cubic Li2PtAl in No. 216, (331) face by r2SCAN+rVV10 => surface formation energy 1.2 J/m2
rhombohedral Li3Mg2SbTe2 in No. 160 by r2SCAN meta-GGA => cell volume per atom 26 A^3/atom
monoclinic ZnAl2S4 in No. 11, (001) face by r2SCAN+rVV10 => surface formation energy 0.1 J/m2
trigonal Cd2OF2 in No. 164 by DD-RSH-CAM with spin-orbit coupling => calculated electronic band gap 3.6 eV
rhombohedral SmPdCu4 in No. 160 by BEEF-vdW (remark: 4f moments left out) => net magnetic moment μ 0.0 Bohr magnetons per atom
YCuC in P42/mmc, (100) surface by r2SCAN meta-GGA => work function 2.2 eV
trigonal V3B5As in No. 164, (0001) face by r2SCAN meta-GGA => surface formation energy 0.0 J/m2
tetragonal Ru2AlGe2 in No. 123 by r2SCAN meta-GGA => cell volume per atom 15 A^3/atom
trigonal Rb2PtF6 in No. 164 by DD-r2SCANH with spin-orbit coupling => offset of the lowest direct gap above the band gap computed with DD-r²SCANH 0.00 eV
rhombohedral TlBiO3 in No. 161 by HSE06 hybrid DFT => calculated electronic band gap 2.7 eV
Si: the Si(001) surface with 1 Ge, 1 O, 1 Si and 3 H added, structure 528c76 by r2SCAN meta-GGA => energy referenced to the starting point -4.87 eV
ThAs in Pm-3m, (211) surface by DFT (PBE) => surface formation energy 0.9 J/m2